tetragonal Hg2SnSiAs4(123) surface (I-4, No. 82); r²SCAN+rVV10; E_surf: 0.70 J/m^2
Sc3Au2In3 (P-62m), (10-10) surface; r²SCAN (remark: on (10−10), next to Sc); energy barrier for CH4 dissociation from the molecularly adsorbed state (r²SCAN): 0.91 eV; dissociative adsorption barrier of gas-phase CH4 (r2SCAN): 0.661 eV; dissociative chemisorption energy of CH4 with fragments on neighbouring sites at the r²SCAN level: -1.17 eV; TS energy for CH4 bond scission calculated with the r2SCAN meta-GGA: 0.66 eV
cubic Sc3ZrBN3 (Pm-3m, No. 221); r²SCAN; formation energy per atom: -1.52 eV/atom
tetragonal K2In7Bi (P-4m2, No. 115); r²SCAN+rVV10; average volume per atom: 30.8 Å³ per atom
hexagonal LiPd2Sb2 (P-6m2, No. 187); r²SCAN; density ρ: 8.39 g/cc; decomposition energy (negative if stable): 143 meV/atom; crystal binding energy relative to isolated atoms: 3.37 eV/atom; electronic DOS g(EF): 0.40 per eV per atom
orthorhombic BaCd2 (Imma, No. 74); r²SCAN+rVV10; average volume per atom: 31.0 Å³ per atom
hexagonal Pd2Ge(11-21) surface; the study of adsorption in HSE06+D4 (starting from r²SCAN's structures) (remark: on one of two sides that nearly tie); S* adsorption energy ΔE_ads (hybrid DFT, HSE06+D4): -1.22 eV; HSE06-D4 adsorption energy of H relative to that of S: 0.54 eV
orthorhombic Ti2Sn3O10 (Cmm2, No. 35), vanadium replacing Ti; r²SCAN, against HSE06's band edges; defect donor level below the conduction band edge: 1.76 eV; acceptor level above the VBM: 2.76 eV; deepest defect level measured from the nearest band edge: 1.76 eV
HfZr3N2 (P-3m1); r²SCAN; density ρ: 8.24 g/cc; decomposition energy (negative if stable): 29 meV/atom; crystal binding energy relative to isolated atoms: 6.85 eV/atom; electronic DOS g(EF): 0.68 per eV per atom
brownmillerite Sr2In2O5 (Ima2); r²SCAN; hydrogenic donor binding energy: 35.7 meV; effective donor Bohr radius aD: 15.6 Å; static dielectric constant for point-charge screening: 12.8
triclinic ZrV3O9 (P-1, No. 2); r²SCAN+U; density ρ: 3.42 g/cc; decomposition energy (negative if stable): 47 meV/atom
rock-salt zirconium nitride(100) surface (Fm-3m, No. 225); the study of adsorption in HSE06+D4 (starting from r²SCAN's structures); HSE06-D4 adsorption energy of CO: -1.118 eV
L12 Cu3Al; r²SCAN; average volume per atom: 12.0 Å³ per atom
monoclinic ZrTa3N6 (P2_1/m, No. 11); r²SCAN; density ρ: 10.88 g/cc; decomposition energy (negative if stable): 27 meV/atom; crystal binding energy relative to isolated atoms: 7.21 eV/atom; electronic DOS g(EF): 0.17 per eV per atom
Mg(ClO3)2·2H2O (P21/c); HSE; calculated smallest direct band-gap energy Eg,dir: 7.40 eV
cubic Pt6ZnSb (Fm-3m, No. 225); r²SCAN; average volume per atom: 15.6 Å³ per atom